{"formula": "amorphous InGaZnO4 of low density (4.75 g/cm³)", "case": "Ga atom (bonded to 4 O; 3.21 Å from the defect) at an O vacancy holding one H (charge +1; as H on metal; the missing O was bonded to 2 In and 1 Ga; nearest metals Ga at 1.7 Å, In at 2.0 Å, In at 2.4 Å, Ga at 3.3 Å and Zn at 3.8 Å)", "xc": "HSE06 on r2SCAN geometries", "remark": "such values missed their lab check; a learned potential made the glass", "⁷¹Ga quadrupolar coupling constant C_Q [MHz]": 12.5}
{"formula": "amorphous Ga2O3", "case": "Ga atom (neighbours O at 1.90, 1.90, 1.92 and 1.98 Å; H at 1.67 Å; nearest metal Ga at 2.74 Å; 1.67 Å from the defect) at an O vacancy holding two H (charge 0; as two H on metals; the missing O was bonded to 4 Ga; nearest metals Ga at 1.8 Å, Ga at 2.1 Å, Ga at 2.2 Å, Ga at 2.3 Å and Ga at 3.2 Å)", "xc": "LAK on r2SCAN geometries", "remark": "such values missed their lab check; a learned potential made the glass", "⁷¹Ga quadrupolar coupling constant C_Q [MHz]": 12.2, "η (EFG)": 0.51}
{"formula": "amorphous In-Ga-Zn-O (In:Ga:Zn = 1:3:2)", "case": "Ga atom (bonded to 5 O; 3.97 Å from the defect) at interstitial H (charge -1; as H on metal; nearest metals In at 1.7 Å, Zn at 1.9 Å, Ga at 2.3 Å, Ga at 2.9 Å and In at 3.3 Å)", "xc": "HSE06 on r2SCAN geometries", "remark": "such values missed their lab check; a learned potential made the glass; usually not the lowest form at this charge", "⁷¹Ga quadrupolar coupling constant C_Q [MHz]": -8.1}